Calculated properties

Crystal & Symmetry & Method & Result \\
\hline
Zr3NiPtAuAl3 & P-6 & r2SCAN meta-GGA & Bader volume averaged over Zr sites 14.2 Å³; Bader volume averaged over Ni sites 25.3 Å³; Bader volume averaged over Pt sites 29.9 Å³; Bader volume averaged over Au sites 29.4 Å³; Bader volume averaged over Al sites 9.8 Å³ \\
rhombohedral Sc4NiRu2Sn & R-3m, rhombohedral & r2SCAN meta-GGA & Bader volume averaged over Sc sites 10.7 Å³; Bader volume averaged over Ni sites 19.5 Å³; Bader volume averaged over Ru sites 25.9 Å³; Bader volume averaged over Sn sites 26.2 Å³ \\
orthorhombic Y2InBi & Cmcm, orthorhombic & r2SCAN+rVV10 & Bader volume averaged over Y sites 18.2 Å³; Bader volume averaged over In sites 36.9 Å³; Bader volume averaged over Bi sites 45.5 Å³ \\
monoclinic CoCr2Se4 & C2/m, monoclinic & r2SCAN meta-GGA & Bader volume averaged over Co sites 11.4 Å³; Bader volume averaged over Cr sites 10.5 Å³; Bader volume averaged over Se sites 25.1 Å³ \\
TbCo9Si2 & I41/amd & r2SCAN meta-GGA & Bader volume averaged over Tb sites 15.4 Å³; Bader volume averaged over Co sites 12.0 Å³; Bader volume averaged over Si sites 11.5 Å³ \\
trigonal KYGeCl6 & P-31c, trigonal & r2SCAN+rVV10 & Bader volume averaged over K sites 21.7 Å³; Bader volume averaged over Y sites 14.0 Å³; Bader volume averaged over Ge sites 16.2 Å³; Bader volume averaged over Cl sites 35.0 Å³ \\
orthorhombic Ti2GaAl5 & Pbam, orthorhombic & r2SCAN meta-GGA & Bader volume averaged over Ti sites 12.0 Å³; Bader volume averaged over Ga sites 20.4 Å³; Bader volume averaged over Al sites 15.7 Å³ \\
cubic Zn7Ga & Fm-3m, cubic & r2SCAN meta-GGA & Bader volume averaged over Zn sites 14.5 Å³; Bader volume averaged over Ga sites 16.2 Å³ \\
BaRu4B4 & P42/n & r2SCAN meta-GGA & Bader volume averaged over Ba sites 21.4 Å³; Bader volume averaged over Ru sites 15.3 Å³; Bader volume averaged over B sites 8.8 Å³ \\
alpha-MnB2O4 & - & r2SCAN+U & Bader volume averaged over Mn sites 10.1 Å³; Bader volume averaged over B sites 1.1 Å³; Bader volume averaged over O sites 11.5 Å³ \\
Ir2Ga9 & Pc & r2SCAN meta-GGA & Bader volume averaged over Ir sites 21.3 Å³; Bader volume averaged over Ga sites 15.3 Å³ \\
tetragonal Sc2AgAu & P4/mmm, tetragonal & r2SCAN meta-GGA & Bader volume averaged over Sc sites 11.5 Å³; Bader volume averaged over Ag sites 25.9 Å³; Bader volume averaged over Au sites 29.4 Å³ \\
monoclinic Ba6RhAs2Cl3 & C2/m, monoclinic & r2SCAN+rVV10 & Bader volume averaged over Ba sites 29.8 Å³; Bader volume averaged over Rh sites 38.4 Å³; Bader volume averaged over As sites 44.9 Å³; Bader volume averaged over Cl sites 36.4 Å³ \\
hexagonal Ba2CuAgP2 & P-6m2, hexagonal & r2SCAN+rVV10 & Bader volume averaged over Ba sites 25.9 Å³; Bader volume averaged over Cu sites 18.1 Å³; Bader volume averaged over Ag sites 21.9 Å³; Bader volume averaged over P sites 27.6 Å³ \\
hexagonal Ta2Co3Ga & P6_3/mmc, hexagonal & r2SCAN meta-GGA & Bader volume averaged over Ta sites 15.3 Å³; Bader volume averaged over Co sites 12.4 Å³; Bader volume averaged over Ga sites 13.7 Å³ \\
Tl3MnSn2Te6 & C2/m & r2SCAN+rVV10 & Bader volume averaged over Tl sites 29.7 Å³; Bader volume averaged over Mn sites 14.1 Å³; Bader volume averaged over Sn sites 23.1 Å³; Bader volume averaged over Te sites 36.8 Å³ \\
RbPbPS4 & P212121 & r2SCAN+rVV10 & Bader volume averaged over Rb sites 28.7 Å³; Bader volume averaged over Pb sites 23.6 Å³; Bader volume averaged over P sites 9.8 Å³; Bader volume averaged over S sites 30.8 Å³ \\
tetragonal SrLa4Zn5 & P4/mmm, tetragonal & r2SCAN meta-GGA & Bader volume averaged over Sr sites 21.8 Å³; Bader volume averaged over La sites 25.9 Å³; Bader volume averaged over Zn sites 28.9 Å³ \\
hexagonal Zr5CuGe3 & P6_3/mcm, hexagonal & r2SCAN meta-GGA & Bader volume averaged over Zr sites 15.6 Å³; Bader volume averaged over Cu sites 17.2 Å³; Bader volume averaged over Ge sites 24.2 Å³ \\
TlS2AtO8 & C2/m & r2SCAN meta-GGA & Bader volume averaged over Tl sites 29.7 Å³; Bader volume averaged over S sites 3.8 Å³; Bader volume averaged over At sites 28.9 Å³; Bader volume averaged over O sites 17.0 Å³ \\
trigonal Ce6ZnSi2S14 & P3, trigonal & r2SCAN meta-GGA & Bader volume averaged over Ce sites 19.9 Å³; Bader volume averaged over Zn sites 11.4 Å³; Bader volume averaged over Si sites 5.4 Å³; Bader volume averaged over S sites 27.3 Å³ \\
cubic VMoCrMn & F-43m, cubic & r2SCAN meta-GGA & Bader volume averaged over V sites 10.6 Å³; Bader volume averaged over Mo sites 16.5 Å³; Bader volume averaged over Cr sites 12.2 Å³; Bader volume averaged over Mn sites 13.2 Å³ \\
orthorhombic K2LiMgCl5 & Cmc2_1, orthorhombic & r2SCAN+rVV10 & Bader volume averaged over K sites 20.4 Å³; Bader volume averaged over Li sites 3.6 Å³; Bader volume averaged over Mg sites 5.7 Å³; Bader volume averaged over Cl sites 33.5 Å³ \\
monoclinic Cs6AuCl5 & C2/m, monoclinic & r2SCAN+rVV10 & Bader volume averaged over Cs sites 39.9 Å³; Bader volume averaged over Au sites 49.4 Å³; Bader volume averaged over Cl sites 39.8 Å³ \\